Q: What does LDA give for Sr<sub>2</sub>Hg<sub>4</sub>TlIn (R-3m)?
A: The electronic density of states near the Fermi level (within about 0.2 eV) is 0.487 states/eV per atom.

Task: estimate the PBEsol result for InAlPAs (P3m1).
Answer: a-axis lattice constant 4.063 Å, lattice parameter c 6.722 Å, theoretical density 4.281 g cm⁻³ and average distance from each atom to its closest neighbor 2.472 Å

Task: estimate the HSE06@PBE result for a 2D form of CdBr<sub>2</sub> (using the HgBr<sub>2</sub> cell parameters).
Answer: calculated minimum direct band gap 4.288 eV

Task: estimate the LDA result for Ge<sub>2</sub>VSbS<sub>5</sub> (P3m1).
Answer: magnetization M 0.22 μB per atom